First-principles data

Q: What does HSE06+rVV10 on r2SCAN+rVV10 geometries give for an isolated W atom on unsupported graphene with a divacancy whose rim has 4 C sites occupied by N (remark: the same calculation in r2SCAN+rVV10 missed its lab check)?
A: The binding energy at the most stable site, relative to the free atom (positive = bound) is 7.58 eV, the transition-state energy relative to the isolated atom, for passage through the sheet is -7.29 eV, the energy at the most stable site relative to an adatom on the pristine sheet is -7.02 eV and the transition-state energy for passing through the sheet, relative to an adatom on the pristine sheet is -6.74 eV.

Q: What does r²SCAN give for trimolybdenum heptaantimonide in Im-3m (r2SCAN-optimized geometry)?
A: The ρ₀λ figure of merit in the constant-mean-free-path approximation is 22.6 ×10⁻¹⁶ Ω m².

Task: estimate the r²SCAN result for the (Li_Zn + H_i) complex in indium gallium zinc oxide in P2/m (Ga/Zn row ordering, q = 0) (remark: such values missed their lab check, which had only other elements).
Answer: initial-state Zn 2p core-level binding energy shift relative to the pristine crystal for an atom 3.7 Å from the defect center -0.12 eV and initial-state Ga 2p core-level binding energy shift relative to the pristine crystal for an atom 3.8 Å from the defect center -0.16 eV

Task: estimate the harmonic transition-state theory on r2SCAN+rVV10//rev-vdW-DF2 result for the reaction TaHCl4* → TaCl4* + H* on Al-terminated Al3Ta(110) (remark: the same calculation in rev-vdW-DF2 missed its lab check on barriers; the program warned about an electronic state).
Answer: base-10 logarithm of the per-site reverse rate constant in s⁻¹ at 300 °C and unit coverages 8.5

Q: What does r2SCAN+rVV10 give for the reaction SiH4(g) → SiH3* + H* (dissociative adsorption) at the two atoms of the upper terrace's last dimer (bare Si and bare Si) on clean Si(001)-(2×1) terraces separated by rebonded SB steps (4.73 nm² surface cell) (remark: the steps were kept buckled, though a level form with spins is lower in some methods)?
A: The transition-state interatomic distance of the Si–Si bond made in the reaction is 2.89 Å, the d(H–Si) at the TS (bond formed) is 1.63 Å, the d(Si–H) at the TS (bond cleaved) is 1.68 Å and the lower limit of the transition-state imaginary frequency is 165 cm^-1.

Task: estimate the B2GP-PLYP-D3(BJ)//ωB97X-D3(BJ) result for the gas-phase ion-pair formation e⁻ + Ir(acac)(CO)2 → Ir(CO)2⁺ + acac⁻ + e⁻ (acac: acetylacetonato) (remark: not checked against measurements; a ground state's spin is unsure).
Answer: thermochemical threshold at 0 K 10.49 eV

Q: What does r2SCAN+rVV10//rev-vdW-DF2 give for the sublimation 1/2 Ag2(C10H19N2)2(s) → AgC10H19N2(g) (C10H19N2 has SMILES CC(C)(C)N=C1CCC(C)(C)[N-]1) (crystalline molecular solid, P21/c symmetry, primitive-cell Z = 2) (remark: the same calculation in rev-vdW-DF2 missed its lab check on differences between like compounds)?
A: The ΔE_sub (static, no vibrations) is 276.8 kJ mol⁻¹ and the ΔH_sub(298 K) estimated as ΔE_static − 2RT is 271.9 kJ mol⁻¹.

Task: estimate the RPBE//r2SCAN+rVV10 result for an inhibitor layer of pentanenitrile (bound by BuCN → C5H8N* + ½ H2) on clean (110) surface of tungsten (1.48 nm² supercell) (remark: r2SCAN+rVV10 missed its lab check on layers' densities and losses).
Answer: reaction energy per molecule for raising the grafting density from 0 to 0.7 nm⁻² -1.29 eV, reaction energy per molecule for raising the grafting density from 0.7 to 1.3 nm⁻² -1.41 eV, reaction energy per molecule for raising the grafting density from 1.3 to 2 nm⁻² -1.38 eV, reaction energy per molecule for raising the grafting density from 2 to 2.7 nm⁻² -0.04 eV and reaction energy per molecule for raising the grafting density from 2.7 to 3.4 nm⁻² 1.55 eV

Q: What does LAK on r2SCAN geometries give for an O atom (of a hydroxyl; neighbours Zn at 2.02 Å (which has 4 O), Zn at 2.05 Å (5 O); H at 0.971 Å; 0.97 Å from the defect) at an O vacancy holding two H (charge +2; as one H on metal and a hydroxyl; the missing O was bonded to 1 Ga and 3 Zn; nearest metals Ga at 1.9 Å, Zn at 1.9 Å, Zn at 2.1 Å, Zn at 2.8 Å and Zn at 3.3 Å) in amorphous gallium zinc oxide with an atomic Ga:Zn ratio of 1:2 (remark: such values missed their lab check; a learned potential made the glass)?
A: The NQCC C_Q for ¹⁷O is -6.55 MHz and the ηQ is 0.17.

Task: estimate the ωB97M-V//ωB97X-D3(BJ) result for the gas-phase dissociation GaCl3(PMe3) → GaCl2(PMe3) + Cl (remark: not checked against measurements).
Answer: BDE(0 K) 4.48 eV

Q: What does PBEsol give for a 5-atom Mo cluster on bare monoclinic HfO2(-111) (lowest form found, unreacted with the surface) (remark: the same calculation in r2SCAN+rVV10 missed its lab check; rests on an intact structure that is metastable against reacting with the surface; the program warned about an electronic state)?
A: The dissociation energy for loss of one atom as an isolated adatom is 3.80 eV.

Q: What does HSE06 give for extra O atom at an interstitial site near the amorphous SiO2/amorphous InGaZnO4 interface (1.7 Å into the amorphous InGaZnO4 from interface 2, bonded to 1 O at charge +2, bonded to 1 Ga + 1 In + 1 Zn at charge -2) (remark: one site in one model)?
A: The net spin moment of the cell at charge +2 is 2 μB, the nearest-neighbour distance of the O atom (O–O), q = +2 is 1.194 Å, the intrinsic atomic orbital (IAO) partial charge of O in charge state +2 is 0.07 e and the highest Hirshfeld atomic spin density, on O, q = +2 is 0.95 μB.

Q: What does RPBE + defect scattering theory give for F_i in nickel monosilicide in Pnma (remark: not checked against measurements; a host atom left its site as it relaxed)?
A: The Tr(Δρ0)/(3c) (c → 0) is 17.7 μΩ cm per at.%.

Q: What does r²SCAN give for O at the Σ3 (111)[1-10] symmetric tilt grain boundary in fcc Cu (substituting for Cu 0.6 Å from the boundary plane, one solute atom per 0.66 nm²) (remark: this method missed its lab check; the solute relaxes over 1 Å off that site)?
A: The segregation energy from interstitial solution in bulk copper (negative when the solute is bound) is 0.27 eV.

Q: What does PBE0-D3(BJ)//ωB97X-D3(BJ) give for the gas-phase dissociative ionization e⁻ + CF3OCHF2 → CHF2OCF2 + F⁺ + 2 e⁻ (parent molecule: difluoromethyl trifluoromethyl ether)?
A: The thermochemical threshold at 0 K is 22.70 eV.

Task: estimate the B3LYP-D4/C-PCM result for the second transition state in the aqueous cleavage of the Si-N bond of Si(NH2)3-NH2 (a cluster model of silicon nitride) by HF with HCl (3 further explicit waters, etchant at 1 mol/L, its parts already together, associative path; at this point: Si-N breaks).
Answer: interatomic distance r(Si-N) for the bond to the departing group 3.036 Å and absolute value of the imaginary frequency 116 cm^-1

Q: What does rev-vdW-DF2 give for CH2 adsorbed on Ru(0001)?
A: The minimum adsorbate–surface C–Ru distance is 2.07 Å, the minimum adsorbate–surface H–Ru distance is 1.82 Å and the r_max(C–H), adsorbate-internal bonds is 1.22 Å.

Task: estimate the r²SCAN result for Mo_Re at the (0001) I2 stacking fault in rhenium in P6_3/mmc (remark: this method missed its lab check).
Answer: change in fault energy per 1% of sites, estimated for a dilute random solid solution -15.3 mJ/m²

Q: What does r2SCAN+rVV10 with HSE06 band edges give for Hf_Ge in cristobalite-like germanium(IV) selenide in I-42d (under the most favourable growth conditions for the dopant, Δμ_Hf = -3.79 eV and Δμ_Ge = -0.06 eV relative to the elemental phases) (remark: not checked against measurements)?
A: The defect formation energy of the +2 charge state for EF at the valence band edge is 1.87 eV, the defect formation energy of the 0 charge state for EF at the valence band edge is 1.50 eV, the defect formation energy of the -1 charge state for EF at the valence band edge is 3.44 eV, the defect formation energy of the -2 charge state for EF at the valence band edge is 4.97 eV and the defect formation energy with EF halfway between the VBM and CBM is 1.50 eV.

Q: What does rev-vdW-DF2 on r2SCAN+rVV10 geometries give for the reaction Si-N + NH3 → Si-NH2 + H-N of one molecule with one Si-N bond in Si-rich a-SiN:H with 13 at.% H (Si52N56H16 model) (at the bond with the most stable TS found) (remark: barely checked against measurements; the glass is a bond-switching model; probably about 0.2 eV too low, to judge by coupled cluster on molecules)?
A: The reaction barrier measured from the molecule's most stable state beside the bond is 1.01 eV.

Q: What does PBEsol with spin–orbit coupling + Landauer transport give for the (-1 7 -6)/(-2 3 -1) asymmetric tilt grain boundary with a 33.3° misorientation about [111] in fcc Ir (remark: the same calculation in r2SCAN missed its lab check; may not be converged)?
A: The RA product is 0.731 fΩ m², the average electron reflection coefficient, incident from the (-1 7 -6) grain is 58.3 %, the average electron reflection coefficient, incident from the (-2 3 -1) grain is 58.5 % and the Landauer conductance per unit area is 0.7989 ×10¹⁵ S/m².

Task: estimate the r2SCAN+rVV10 result for the reaction Hf(NEtMe)4 → Hf(NEtMe)3* + NEtMe* (dissociative adsorption) on bare β-Si3N4(0001) (1.50 nm² cell).
Answer: d(Hf–N) at the TS (bond formed) 2.17 Å, d(N–Si) at the TS (bond formed) 1.78 Å, d(Hf–N) at the TS (bond cleaved) 3.17 Å and lower limit of the transition-state imaginary frequency 62 cm^-1

Task: estimate the r2SCAN+rVV10 result for rutile-structured TiO2 with Ti-site Si substitution (1 in 8 f.u.) (P1 phase, epitaxially strained in the (101) plane to match MoO2, axes of the ideal rutile parent cell) (remark: not checked against measurements; undoped rutile TiO2 comes out much too soft; includes local shifts around the defects).
Answer: mean Ti polar displacement along the a axis 0.020 Å, average Ti polar off-centering along b 0.008 Å and average c-axis polar displacement of titanium atoms 0.005 Å

Task: estimate the r²SCAN result for a hydroxyl's O at interstitial H (charge +1) in amorphous In-Ga-Zn oxide (In:Ga:Zn = 1:3:6) (remark: such values missed their lab check; a learned potential made the glass; some sites aren't minima in HSE06; some sites include a lasting rearrangement of the glass).
Answer: mean magnitude of the ¹⁷O quadrupolar coupling constant C_Q over 15 sites 5.42 MHz, ¹⁷O C_Q magnitude (min of 15 sites) 2.62 MHz, ¹⁷O C_Q magnitude (max of 15 sites) 7.36 MHz, standard deviation (1σ) of the magnitude of the ¹⁷O quadrupolar coupling constant C_Q over 15 sites 1.48 MHz, site-averaged magnitude of C_Q for ¹⁷O coordinated to 1 Ga and 1 Zn (3 sites) 6.51 MHz and site-averaged magnitude of C_Q for ¹⁷O coordinated to 1 In and 2 Zn (3 sites) 4.50 MHz

Q: What does r²SCAN give for Cu2CaGe2 in I4/mmm (remark: not checked against measurements)?
A: The Ca s-orbital share of the PDOS at EF is 2 %, the Ca p-orbital share of the PDOS at EF is 1 %, the PDOS_Ca-d(EF)/ΣPDOS(EF) is 7 %, the Cu s-orbital share of the PDOS at EF is 3 %, the Cu p-orbital share of the PDOS at EF is 5 % and the PDOS_Cu-d(EF)/ΣPDOS(EF) is 19 %.

Q: What does PBEsol on rescaled r2SCAN geometries (VASP) give for substitutional Tl solute on the Ga site at a coherent (111) twin boundary in gallium monophosphide in F-43m (rotation twin, charge state 0, relative to the same site in the bulk) (remark: not checked against measurements)?
A: The relative defect energy ΔE at a hexagonal (h) site 1.2 Å from the fault mid-plane towards the anion-polar face is -0.030 eV and the segregation energy in a cubic-stacked layer 2.0 Å from the fault centre towards the cation face is -0.001 eV.

Task: estimate the optB88-vdW//r2SCAN+rVV10 result for HfCl4 adsorbed on a full inhibitor layer of butylphosphonic acid (bound by BuPO3H2 + OH* → PC4H10O3* + H2O; 5.6 per nm²), less one molecule per cell, on Cu2O(100) slab with 5.6 bridge-bonded OH per nm² (native Cu oxide model) (1.43 nm² supercell) (remark: not checked against measurements; the adsorbed precursor has a lower state, perhaps behind a barrier; the reference layer relaxed to a lower form).
Answer: adsorption energy for molecular (undissociated) adsorption, negative if favourable -0.69 eV

Q: What does r2SCAN-D4//ωB97X-D3(BJ) give for the gas-phase dissociative ionization e⁻ + MoCl4 → MoCl3⁺ + Cl + 2 e⁻ (remark: not checked against measurements)?
A: The thermochemical threshold at 0 K is 12.43 eV.

Q: What does r2SCAN+rVV10 give for GaN (wurtzite), Mg content 16.7% and Zr content 16.7% of cation sites (zero stress, one Ga32Mg8Zr8N48 special quasirandom structure (SQS), single-domain) (remark: this method missed its lab check)?
A: The d33 is 11.4 pm/V, the d31 is -4.3 pm/V, the d15 is -3.8 pm/V and the d33,f (clamped film, along c) is 7.48 pm/V.

Q: What does PW6B95-D3(BJ)//ωB97X-D3(BJ) give for the gas-phase reaction Ru(EtCp)(dmpd) + C6H5OH → Ru(OC6H5)(EtCp) + Hdmpd (second reactant: a molecular model of a phenolic hydroxyl; surface modeled: an oxidised carbon mask, or a resist; Hdmpd: 2,4-dimethyl-1,3-pentadiene, dmpd: 2,4-dimethylpentadienyl) (remark: not checked against measurements; the new group bends back onto the metal, which a surface may not allow)?
A: The enthalpy change of the reaction at 298 K is 135.5 kJ mol⁻¹.

Task: estimate the r2SCAN+rVV10 result for a shorted capacitor of wurtzite Al0.67Sc0.33N (0001) between Ti-ended TiN(111) electrodes (8 cation planes thick, ordered alloy with zigzag chains of the rarer cation, rock-salt TiN strained to fit the film, single domain, with 1/3 N added for each outermost cation at its top interface, polarized toward the top interface, at the interface that the polarization points toward) (remark: not checked against measurements; the electrode is strained by up to 5.6%).
Answer: interfacial separation (outermost film cations to first electrode plane) 2.95 Å, electrode rumpling (first atomic layer) 0.28 Å, areal charge density σ of the nearer electrode half from Bader analysis 3.46 e/nm², mean Bader charge on the outermost nitrogen atoms of the film -2.12 e and max. height of film N above the film's terminating cation layer 1.78 Å

Q: What does PBE0-D3(BJ)//ωB97X-D3(BJ) give for the gas-phase dissociative ionization e⁻ + MoO2Cl(NEt2) → MoO2Cl⁺ + NEt2 + 2 e⁻ (remark: not checked against measurements)?
A: The thermochemical threshold at 0 K is 12.97 eV.